Simulation summary

With r²SCAN, we obtain for Ca2Pt3Si4Ti (P-4m2) a D(EF) with spin-orbit interaction of 0.39 per eV per atom and a binding energy per atom relative to free atoms (SOC included) of 5.22 eV per atom. Calculations on Cu9NdSn4 (I4/mcm) with r²SCAN yield a D(EF) with spin-orbit interaction of 0.22 per eV per atom.